Calculated properties

Compound, Space group, Case, Method, Remark, Result
InGaZnO4, P2/m, "sulfur atom occupying an oxygen lattice site (S_O), Ga and Zn ordered in rows, charge 0, on the O site with 1 Ga at 1.94 Å and 3 In at 2.21 to 2.23 Å, atom: Ga with 4 O at 1.91 to 1.93 Å and 1 S at 2.23 Å, 2.2 Å from the defect", r2SCAN ΔSCF, "such values missed their lab check, which had only other elements", ΔE_B(Ga 2p) relative to the perfect crystal 0.05 eV; initial-state contribution to the Ga 2p core-level shift relative to the perfect crystal 0.25 eV; final-state contribution to the Ga 2p core-level shift relative to the perfect crystal -0.20 eV
am-SiO2 with a surface OH concentration of 4.1 per nm², -, "surface O atom (bonded to Si, and to C of the adsorbate; accepting an H bond from O; 0.9 Å below the adsorbate-free surface's top heavy atom) beside reacted HCHO (inserted into a surface Si-O bond), 0.69 nm⁻² coverage", r2SCAN ΔSCF on r2SCAN+rVV10 geometries, "its lab check passed, but had no case like this; one small patch, and a learned potential made the glass; the surface is metastable, as it has a lower form; other products may be lower", O 1s core-electron binding energy (CEBE) from the adsorbate-free substrate's vacuum level on a scale anchored to one measured line 538.80 eV; O 1s relative binding energy (substrate line set to zero) 0.59 eV; initial-state component of the O 1s binding energy shift with respect to the substrate line 0.58 eV; final-state term of ΔE_B(O 1s) relative to the substrate peak 0.01 eV
"V–Tl pair (neutral atoms, isolated)", -, "lowest electronic state found, head-on collision, vs. center-of-mass energy", scalar-relativistic LDA, "not checked against measurements; lacks spin-orbit coupling, which matters here", distance of closest approach at 1 eV 1.990 Å; distance of closest approach at 3 eV 1.883 Å; distance of closest approach at 10 eV 1.676 Å; distance of closest approach at 30 eV 1.428 Å; distance of closest approach at 100 eV 1.136 Å
cyclo[CCCHCHCH] adsorbed on Al-terminated RuAl(100) precovered with 5.6 Cl per nm², -, surface cell area 1.07 nm², rev-vdW-DF2, "the layer rearranges into a higher form than its reference, and a lower one may exist; the search may have missed a lower arrangement of the layer", "d(C_ads–Al_surf), shortest 1.97 Å; longest intra-adsorbate C-C bond length 1.46 Å; d(C–H) in the adsorbate 1.09 Å"
gas-phase reaction CH2CHC(O)CHCHCCH → CHCCHCHCO + CH2CH, -, -, a collision-limit estimate on ωB97M(2)//PBE0-D3(BJ) with Lindemann falloff, not checked against measurements, "log10 of an upper bound on the rate constant in s⁻¹ at 300 °C, in 100 Pa of N2 -13.7"
"Cr–Co pair (neutral atoms, isolated)", -, "lowest state found, positive when the dipole vector (− to +) points toward Co", scalar-relativistic r2SCAN, -, μ(R = 0.5 Å) -1.58 D; μ(R = 0.6 Å) -0.59 D; μ(R = 0.7 Å) -2.11 D; μ(R = 0.8 Å) -1.58 D; μ(R = 0.9 Å) -2.09 D; μ(R = 1 Å) -2.05 D
*CH3CH2C(O)CHCCHCHCH + *O → *CH3CHC(O)CHCCHCHCH + *OH on Ru(0001), -, -, harmonic transition-state theory on r2SCAN+rVV10//rev-vdW-DF2, "the same calculation in rev-vdW-DF2 missed its lab check on barriers; the barrier may be too low, as DFT didn't follow the whole path", "log10(k_f/s⁻¹) at 200 °C, per site at unit coverages 0.3; log10(k_f/s⁻¹) at 300 °C, per site at unit coverages 2.4; log10(k_f/s⁻¹) at 400 °C, per site at unit coverages 4.0; log10 of the site-normalized backward rate constant in s⁻¹ at unit coverages, 300 °C 3.7"
theta-Al2O3, C2/m, "vacancy of Al, charge -1, spin 1, on the Al site with 4 O at a mean 1.77 Å, about C2h symmetry", DD-PBE0 on HSE06 geometries, -, summed spin population Σρ(Al) -0.02 electrons; summed spin population Σρ(O) 2.02 electrons
"Rb–Os pair (neutral atoms, isolated)", -, most stable electronic state found, scalar-relativistic r2SCAN, -, HOMO level at 1.4 Å separation -4.48 eV; HOMO level at 1.5 Å separation -4.50 eV; HOMO level at 1.6 Å separation -4.35 eV; HOMO level at 1.8 Å separation -3.64 eV; HOMO level at 2 Å separation -3.26 eV; HOMO level at 2.2 Å separation -3.92 eV
gas-phase dissociation InH2(NHtBu) → InH2 + NHtBu, -, -, r2SCAN-D4//ωB97X-D3(BJ), not checked against measurements, bond cleavage energy at 0 K 2.80 eV
dissociative electron capture by TaI to give Ta + I⁻ in the gas phase, -, -, PBE0-D3(BJ)//ωB97X-D3(BJ), "not checked against measurements; includes a large, rough spin-orbit shift; a ground state's spin is unsure; an atom's spin-orbit lowering may be too small", thermochemical threshold E_th(0 K) -0.18 eV
C on Si's site near the interface of nitrided SiO2 on the polar faces of 4H-SiC, -, "5.8 Å into the 4H-SiC from interface 1, the Si face, (0001), of 4H-SiC against nitrided SiO2, at a site bonded to 4 C", HSE06, one site in one model; this method missed its lab check, "spacing of the (q/q−1) and (q+1/q) charge transition levels, U_eff = ε(q/q−1) − ε(q+1/q), at q = +1 0.26 eV; spacing of the (q/q−1) and (q+1/q) charge transition levels, U_eff = ε(q/q−1) − ε(q+1/q), at q = 0 3.59 eV; spacing of the (q/q−1) and (q+1/q) charge transition levels, U_eff = ε(q/q−1) − ε(q+1/q), at q = -1 -0.15 eV"
wurtzite ZnO doped with 25% Cd on the cation sites, -, "zero external stress, random alloy modelled by one Zn36Cd12O48 SQS", r2SCAN+rVV10, -, effective coordination of Zn atoms 4.0; average bond length of Zn 1.973 Å; effective coordination of Cd atoms 4.0; average bond length of Cd 2.177 Å; effective coordination of O atoms 3.8; average bond length of O 2.004 Å
a single Mo adatom on Cu(100) with Ta in a quarter of its top layer, -, -, RPBE, "the same calculation in r2SCAN+rVV10 missed its lab check on metal adatoms; the adatom is metastable, as it's lower once it enters or rearranges the surface; the adatom is partly embedded, or the surface buckles under it; the added element's arrangement is assumed", ΔE_ads from the free atom (negative = exothermic) -4.600 eV
CH3N(CH3)CH2C(CH3)O on Al/Ni-terminated NiAl(110), -, -, detailed balance with unit sticking on rev-vdW-DF2, this method missed its lab check on binding energies, log10 k_des(200 °C) in s⁻¹ 4.2; log10 k_des(300 °C) in s⁻¹ 7.0; log10 k_des(400 °C) in s⁻¹ 8.9
InMe3 adsorbed on β-Si3N4(0001) with 6.0 OH and 6.0 NH per nm², -, molecularly adsorbed at 0.67 per nm², ωB97M-V//r2SCAN+rVV10, "not checked against measurements; the surface is metastable, as it has a lower form", E_ad (negative values indicate attraction to the surface) -0.83 eV
gas-phase dissociative electron attachment e⁻ + Hf(OiPr)4 → Hf(OiPr)3 + OiPr⁻, -, -, ωB97M-V//ωB97X-D3(BJ), not checked against measurements, thermochemical threshold E_th(0 K) 3.49 eV
(332)[1-10] symmetric tilt grain boundary in θ-CuAl2, -, -, r2SCAN + Landauer transport, this method missed its lab check on pure metals' clean boundaries; may include another fault beside the boundary; may not be converged, areal resistance 0.464 fΩ m²; mean electron reflection probability 30.7 %; Landauer–Büttiker conductance per unit area 0.6618 ×10¹⁵ S/m²
CpH adsorbed on N-terminated ε-TaN(10-11), -, -, optB88-vdW//rev-vdW-DF2, the same calculation in rev-vdW-DF2 missed its lab check, "adsorption energy, with more negative values meaning stronger binding -2.64 eV; reaction energy of formation from gaseous CH4 and gaseous H2 3.34 eV"
second transition state of H3PO4-aided water attack on the silicon nitride model cluster Si(NH2)(OH)2-N(SiH3)2 in aqueous solution (Si–N cleavage pathway), -, "3 further explicit waters, etchant at 1 mol/L, associative path; at this point: H transfer", ωB97M-V/SMD//B3LYP-D4, -, Wiberg bond index (WBI) for the Si-N bond to the departing group 0.68; IAO-derived charge of the silicon center 1.80 e; q_IAO(leaving N) -1.34 e
"tetragonal (P42/nmc) ZrO2 with Sr on 6.25% of the cation sites and compensating vacancies on 3.12% of the O sites, with the dopants filling adjacent cation planes in turn, normal to the polar phase's b axis", -, "stress-free, Zr30Sr2O62 cell", r2SCAN+rVV10, not checked against measurements, "min(a_pc, b_pc, c_pc) 5.131 Å; intermediate-length cell edge in the pseudocubic setting 5.137 Å; largest of the three pseudocubic cell lengths 5.151 Å"
amorphous In-Ga-Zn oxide (In:Ga:Zn = 2:2:1), -, "In atom (with a share of the trapped electrons; neighbours O at 2.11, 2.14 and 2.15 Å; nearest metal Zn at 2.52 Å; 3.75 Å from the defect) at interstitial H (charge -1; as a hydroxyl; nearest metals Ga at 2.7 Å, Zn at 2.7 Å, In at 2.9 Å, In at 2.9 Å and In at 3.1 Å)", LAK on r2SCAN geometries, "such values missed their lab check, which had only other elements; a learned potential made the glass; metals trap two of the electrons, and in HSE06 such forms are almost never as stable as charge +1", ¹¹⁵In nuclear quadrupole coupling constant (C_Q) 308 MHz; η_Q 0.53
Al(CH3)2_ads + MoOCl3_ads → Al(CH3)2Cl_ads + MoOCl2_ads over Mo(110), -, -, harmonic transition-state theory on RPBE//rev-vdW-DF2, further bonds break past the saddle, "log10(k_f/s⁻¹) at 200 °C, per site at unit coverages 10.4; log10(k_f/s⁻¹) at 300 °C, per site at unit coverages 10.7; log10(k_f/s⁻¹) at 400 °C, per site at unit coverages 10.9; log10 of the site-normalized backward rate constant in s⁻¹ at unit coverages, 300 °C 11.0"
bare W(110), -, "reaction Hf(NMe2)4 → C8H23HfN4* + H* (by C-H scission; Hf(NMe2)4 = tetrakis(dimethylamido)hafnium) at a full inhibitor layer of aniline (bound by aniline → C6H6N* + ½ H2; 2.0 per nm²), 1.48 nm² cell", rev-vdW-DF2//r2SCAN+rVV10, not checked against measurements, "transition-state energy referenced to the reactants at infinite separation -0.27 eV; ΔE‡ shift of the TS level by the inhibitor (inhibited − uninhibited, best site on each) 2.77 eV; reaction energy with the products still adsorbed, referenced to the separated reactants -1.14 eV"
the aqueous cleavage of the Si-As bond of SiH2(OH)-AsH2 (a cluster model of arsenic-doped silicon) by HF, -, "3 further explicit waters, etchant at 1 mol/L, associative path", r2SCAN-D4/SMD//B3LYP-D4, this method missed its lab check, "Gibbs free energy of the reactant complex relative to the separated reactants at 25 °C 20.3 kJ/mol; free energy of TS1 with respect to the isolated reactants at 25 °C (Si–F formation with 2 H transfers) 48.3 kJ/mol; Gibbs free energy of the intermediate (adduct) relative to the separated reactants at 25 °C 39.4 kJ/mol; G(TS2) − ΣG(isolated reactants) for Si–As bond breaking with 2 H transfers at 25 °C 44.1 kJ/mol; G_rel of the product complex (25 °C, reference: infinitely separated reactants) -61.9 kJ/mol"
Si3N4 on (001)-oriented Si, -, "Si vacancy with added 2 H (charge -1; spin moment 1 μB; 4.3 Å into the Si from the interface; nearest its centre are H at 0.9 Å, H at 0.9 Å and Si at 2.3 Å) in a stack", PBEsol on HSE06 geometries, atoms' shifts narrowly missed their lab check; one small model of the interface, "initial-state contribution to the defect-induced Si 2p binding-energy shift ΔE_B, averaged over 2 atoms at a distance of 2.3 Å from the defect center -0.55 eV; defect-induced Si 2p core-level binding energy shift (initial-state approximation, single atom at 2.5 Å from the defect centre, lower-valued of 2 groups there) -0.76 eV; initial-state ΔBE(Si 2p) due to the defect (single atom, higher ΔBE of 2 site types 2.5 Å from defect center) -0.14 eV; initial-state Si 2p binding energy shift due to the defect, for a single atom 3.3 Å from the defect centre -0.04 eV; initial-state Si 2p binding energy shift due to the defect, for a single atom 3.6 Å from the defect centre -0.25 eV; initial-state ΔBE(Si 2p) due to the defect (avg. of 2 atoms, lower ΔBE of 2 site types 3.7 Å from defect center) -0.30 eV"
interstitial H in amorphous Ga-Zn oxide (Ga:Zn = 1:1), -, 162-atom sample no. 2, HSE06 + transition-state theory with r2SCAN prefactors, "a learned potential made the glass; the activation energy is too high, to judge by measurements", "Arrhenius activation energy of the defect diffusivity (q = +1, 100–400 °C) 1.14 eV; lg(D_0 / cm² s⁻¹), charge state +1, Arrhenius fit over 100–400 °C -1.2"
"fluorine-terminated rutile SnO2(110) (terminal F: 4.7 nm⁻², bridging F: 4.7 nm⁻²) after O → 2 F substitution at 4.7 sites/nm²", -, "reaction O(surface) + 2 HF(g) → 2 F(surface) + H2O(g), 1.29 nm² surface cell", RPBE//r2SCAN+rVV10, "not checked against measurements; a rebuilt layer, which a real surface needn't reach; sensitive to the slab's thickness", "average ΔE of reaction over the coverage range from zero to the present coverage -0.21 eV; incremental reaction energy, averaged from 3.1 per nm² up to this coverage -0.06 eV"
tetragonal SrTiO3, -, "titanium vacancy defect (Vac_Ti), charge -1, spin 1/2, about C1 symmetry, nucleus: O with 1 Ti at 1.76 Å and 4 Sr at 2.58 to 2.71 Å, 3.47 Å from the atom with the most spin", DD-PBE0 on HSE06 geometries, this charge is never the stable one; the state is in doubt; some of the distortion may be the host's own, isotropic part of the ¹⁷O hyperfine tensor -4.63 MHz; b(¹⁷O) in A∥ = a + 2b -1.83 MHz; ¹⁷O quadrupole coupling constant 1.90 MHz; net unpaired spin inside the atomic Voronoi polyhedron 0.010 electrons
bixbyite (Ia-3) In2O3 with a hydroxylated (111) face carrying bridging OH at an areal density of 3.4 nm⁻², -, "C atom (in C6H18HfN3; bonded to 3 H and N; one of 6 alike) of the adsorbed product of the step O-H* + Hf(NMe2)4 → O-Hf(NMe2)3* + HNMe2, 0.56 nm⁻² coverage", r2SCAN ΔSCF on r2SCAN+rVV10 geometries, "its lab check passed, but had no case like this; the product may have lower forms", C 1s core-electron binding energy (CEBE) from the adsorbate-free substrate's vacuum level on a scale anchored to one measured line 289.57 eV
gas-phase dissociative electron attachment e⁻ + SnHMe2 → SnHMe⁻ + CH3, -, -, ωB97M-V//ωB97X-D3(BJ), not checked against measurements, thermochemical threshold E_th(0 K) 0.81 eV
"Co–Cu pair (neutral atoms, isolated)", -, most stable electronic state found, scalar-relativistic r2SCAN, -, HOMO level at 2 Å separation -3.59 eV